Simulation summary

At the LAK level, the point defect Bi_Pb in monoclinic AgPb2ClBr4 [C2/m, No. 12] (1 in 6) (remark: doubtful: it includes the strain energy of another functional's geometry) shows a ΔE_sub of 2.02 eV. According to GGA-PBEsol, the point defect Ge_Ga (site 3 of 4) in rhombohedral Ga4AlN2P3 [R3m, No. 160] (1 in 12) (remark: doubtful: it relaxed to a cell whose proportions differ from the given one's by over 8%) has a ΔE_sub of 1.26 eV. According to PET-OMat-S (machine-learned potential), the point defect Ag_Ir in cubic Mg-Nb-Ir-Ni compound MgNbIrNi [F-43m, No. 216] (1 in 8) has a ΔE_sub of 1.70 eV. At the LDA level, the point defect In_Ga in monoclinic ordered Ga0.25Al0.75N [P21, No. 4] (1 in 4) (remark: doubtful: it includes the strain energy of another functional's geometry) shows a ΔE_sub of 1.60 eV. According to SG4, the point defect Pb_Mg (site 1 of 5) in hexagonal Mg-Y compound Mg15Y [P-6m2, No. 187] (1 in 45) has a ΔE_sub of -0.19 eV. At the HSE level, Cd substituting for In in BaCu3InS4 [Ama2] (1 in 4) shows a ΔE_sub of 1.05 eV. According to LDA, the point defect Au_Ni in monoclinic Ni2Zr2Ge3 (nickel zirconium germanide) [P21/m, No. 11] (1 in 8) (remark: doubtful: it includes the strain energy of another functional's geometry) has a ΔE_sub of 1.20 eV. According to GGA-PBEsol, Ni substituting for Li in Li2CuO2 [C2/m] (1 in 12) (remark: doubtful) has a ΔE_sub of 3.02 eV. According to PBEsol+D3(BJ), a zinc atom occupying a boron lattice site (site 4 of 4) in B3Si [C2/m, monoclinic] (sublattice concentration 1/48) (remark: doubtful: it includes the strain energy of another functional's geometry) has a ΔE_sub of 3.57 eV. At the optB88-vdW level, the point defect Zn_Au in tetragonal Au-Ag-In-Sn compound Au2AgIn2Sn [P-4m2, No. 115] (1 in 8) (remark: doubtful: it includes the strain energy of another functional's geometry) shows a ΔE_sub of 0.54 eV. According to AM05, the point defect Ge_In (site 2 of 3) in monoclinic In3GaAl2As6 (indium gallium aluminum arsenide) [Cm, No. 8] (1 in 9) (remark: doubtful: it includes the strain energy of another functional's geometry) has a ΔE_sub of 1.04 eV. According to SevenNet-l3i5 (machine-learned potential), Pb substituting for Tl in CaTl2O4 [Cmcm] (1 in 12) has a ΔE_sub of -0.74 eV.